Calculated properties

compound & symmetry & system & method & total spin magnetic moment of the cell [μB] & maximum atom-resolved spin moment [μB] \\
\hline
rhombohedral rubidium bismuth fluoride (Rb₃BiF₆) & R3 & neutral F vacancy (V_{F}) (site 2 of 2), 30-site supercell & r2SCAN & 1 & 0.162 \\